DFT results

formula & theory & remark & result \\
\hline
a single Mo adatom on one layer of pseudomorphic Pt on W(110) & RPBE & not checked against measurements; functionals disagree on its spin; the added element's arrangement is assumed & hopping diffusion barrier in the easiest direction 0.621 eV; barrier for exchange with a surface atom 0.788 eV \\
isolated Co_ad on Cu(111) (biaxial tension, ε = 3%) & PBEsol & not checked against measurements & hopping diffusion barrier in the easiest direction 0.051 eV \\
single Co adatom on one pseudomorphic layer of W grown on Ru(0001) & r2SCAN+rVV10 & not checked against measurements; functionals disagree on its spin; the added element's arrangement is assumed & hopping diffusion barrier in the easiest direction 0.114 eV \\